Within transition-state theory on HSE06-D3(BJ)//r2SCAN+rVV10, butanethiol adsorbed on dried amorphous SiO2, with strained, exposed Si and 1.4 free OH per nm² (1.45 nm² cell) (remark: not checked against measurements; one patch of a glass that a learned potential made; the slab has a lower form) is found to have a kB T² d ln k_des/dT for molecular desorption at 250 °C of 1.15 eV, a base-10 logarithm of the rate constant for desorption of the intact molecule in s⁻¹ at 150 °C of 4.5, a base-10 logarithm of the rate constant for desorption of the intact molecule in s⁻¹ at 250 °C of 7.2, a base-10 logarithm of the rate constant for desorption of the intact molecule in s⁻¹ at 350 °C of 8.9 and a base-10 logarithm of the rate constant for desorption of the intact molecule in s⁻¹ at 450 °C of 10.2.